Compound, Space group, Theory, Remark, ΔE_f [eV atom⁻¹]
MgZn3S2SeTe, Pm, DFT-r2SCAN, -, -0.9
LiFeHf2O6, R3, DFT-PBEsol, doubtful: two programs disagree under PBEsol, -2.6